r²SCAN+rVV10 with HSE06 band edges predicts that Im-3m Ta (110) on an I-42d ZnGeAs2 (110) substrate (remark: this method failed a lab check: a barrier's change between two metals on one substrate) has a Schottky barrier height for electrons of 0.51 eV and a Schottky barrier height for holes of 0.52 eV.
a dielectric-dependent hybrid+SOC predicts that the interface of Ba0.5Pb0.5SnO3 with K0.5Ag0.5TaO3 on SrSnO3(001) has a hole barrier from Ba0.5Pb0.5SnO3 into K0.5Ag0.5TaO3 of -0.117 eV, a calculated E_g(Ba0.5Pb0.5SnO3) of 3.112 eV and a calculated E_g(K0.5Ag0.5TaO3) of 3.552 eV.
a dielectric-dependent hybrid+SOC gives LaAl0.75Sc0.25O3/SrHf0.25Ge0.75O3 on LaAl0.75Sc0.25O3(001) (remark: this method failed a lab check: barrier for electrons) an electron barrier from LaAl0.75Sc0.25O3 into SrHf0.25Ge0.75O3 of -1.353 eV.
r²SCAN+rVV10 predicts that P63/mmc Ti (0001)/P-1 Mg2V2O7 (010) (remark: this method failed a lab check: work of separation) has a work of separation W_sep of 3.76 J/m^2.
r²SCAN+rVV10 gives P63/mmc Ti2AlC (0001)/I-42d MgSiAs2 (110) (remark: this method failed a lab check: work of separation) a work of separation W_sep of 3.10 J/m^2.
r2SCAN predicts that the interface between GaNi and a-HfO2 (remark: a learned potential made the glass) has a vacuum WF of the gate electrode with the dielectric removed of 4.381 eV and an ideal work of separation with unrelaxed surfaces of 0.968 J/m^2.
r²SCAN with hybrid band edges gives amorphous Ga0.7Zr0.3O1.65 on 4H-SiC (remark: a learned potential made the glass) a hole injection barrier of 2.327 eV.
r²SCAN+rVV10 gives I4/mcm Co2B(101) on Pmc21 AlGaN2(010) [wurtzite (10-10)] (remark: this method failed a lab check: work of separation) a work of separation W_sep of 2.77 J/m^2.
r²SCAN with HSE06 band edges gives the MoIr3/Ga2AsSb (001) interface (remark: this method failed its lab check) a Schottky barrier height for electrons of 0.11 eV and a Schottky barrier height for holes of 0.30 eV.
r²SCAN+rVV10 gives the interface between Pd (001) and YTaO4 (010) (M′-fergusonite structure) (remark: this method failed a lab check: a work of adhesion's change between two substrates) a work of separation W_sep of 0.92 J/m^2, a W_ad (capped at 2γ_metal) of 0.92 J/m^2 and a contact angle of 124 deg.
r²SCAN with HSE06 band edges predicts that the Mo3Si/Si (100) interface, with segregated N (remark: this method failed its lab check) has a Schottky barrier height for electrons of 0.55 eV and a Schottky barrier height for holes of 0.57 eV.
r²SCAN+rVV10 with HSE06 band edges gives F-43m VFeSb (110)/F-43m InP (110) a hole barrier from VFeSb into InP of 0.63 eV and an electron barrier from InP into VFeSb of 0.69 eV.
HSE06+SOC predicts that GaAs0.9375Sb0.0625/Al0.125Ga0.875As on GaAs(110) has an electron barrier from GaAs0.9375Sb0.0625 into Al0.125Ga0.875As of 0.110 eV, a hole barrier from GaAs0.9375Sb0.0625 into Al0.125Ga0.875As of 0.184 eV, a calculated E_g(GaAs0.9375Sb0.0625) of 1.146 eV and a calculated E_g(Al0.125Ga0.875As) of 1.441 eV.
r2SCAN predicts that the interface between Cd3Mo and a-ZrO2 (remark: a learned potential made the glass) has a vacuum WF of the gate electrode with the dielectric removed of 3.884 eV and an ideal work of separation with unrelaxed surfaces of 0.728 J/m^2.
r2SCAN predicts that the interface between Rh3Fe and a-Al2O3 (remark: a learned potential made the glass; this method failed a lab check: effective work function on HfO₂) has an effective metal work function of 4.748 eV.
r²SCAN+rVV10 gives Pm-3m Cu3Au(110) on Pnma GdAlO3(001) (remark: this method failed a lab check: work of separation) a work of separation W_sep of 1.62 J/m^2.